Calculated properties

* tetragonal LiSr2AgO4 [P4/mmm]: r²SCAN+D4 formation energy -2.04 eV per atom
* cubic Zr3MnO [Pm-3m]: PBEsol lowest optical phonon at the zone centre (negative if imaginary) 130.0 cm⁻¹
* Pb2Sn2Se2TeS [Cm], +0.8% uniaxial strain along [010]: PBEsol (remark: doubtful: this method may have relaxed the cell to another structure than the given one; without LO-TO splitting) highest zone-center phonon 168 cm⁻¹
* foordite tin niobate, -3% biaxial strain parallel to (001): CHGNet 0.3.0 (machine-learned potential) energy relative to the unstrained cell 9.665 meV/atom, mean in-plane stress, positive in tension -3.850 GPa
* monoclinic Ag2N2C2SO [Pm]: MACE-MPA-0+D3(BJ) (machine-learned potential) (remark: doubtful: it relaxed to a cell whose proportions differ from the given one's by over 8%) shear modulus (Hill average) 5.34 GPa, Young's modulus (Hill average) 14.35 GPa, highest zone-centre vibration of the computed cell 2216 cm⁻¹, Poisson's ratio (Hill average) 0.343, longitudinal speed of sound in a polycrystal 2.406 km/s, transverse speed of sound in a polycrystal 1.175 km/s
* tetragonal ZrZnAl2 [P4/mmm]: HSE06 density of states within about 0.2 eV of the Fermi level 0.203 states/eV per atom
* tetragonal AlGe2Sb [I-42d], +0.8% biaxial strain parallel to (001): HSE06 strain normal to the (001) plane -0.656 %
* CdPbF6 [R-3]: GW (G₀W₀@HSE06) computed smallest direct gap 6.005 eV
* trigonal ScPd2Ga2 [P-3m1]: SCAN+rVV10 formation energy -0.79 eV per atom
* RbKLi2Se2 [P4mm], -1.5% biaxial strain in the (110) plane: r²SCAN (remark: without LO-TO splitting) highest zone-center phonon 370 cm⁻¹
* Fr2AsIBr4 [I4mm]: r²SCAN formation energy -1.34 eV per atom
* rhombohedral Cd3Zn2S3Se2 [R3m]: PBEsol hole mass (harmonic mean over directions) 0.247 m_e, shear modulus (Hill average) 20.95 GPa, Young's modulus (Hill average) 56.56 GPa, elastic constant C11 95.38 GPa, elastic constant C12 47.45 GPa
* trigonal MgBeZn2Se4 [P3m1]: r²SCAN volume 22.2 Å³ per atom
* hexagonal gadolinium oxide, -3.6% equibiaxial strain in (10-10), other strain components zero: PET-OMat-S (machine-learned potential) lowest optical phonon at the zone centre (negative if imaginary) 107.8 cm⁻¹
* tetragonal AuCu2SiS4 [I-42m]: PET-MAD-S 1.6 (machine-learned potential) elastic constant C44 32.06 GPa, Poisson's ratio (Hill average) 0.370, longitudinal speed of sound in a polycrystal 4.586 km/s, transverse speed of sound in a polycrystal 2.082 km/s, elastic Debye temperature 264.2 K
* monoclinic Mg3Cd3HfO8 [C2/m]: r²SCAN electron effective mass 0.28 electron masses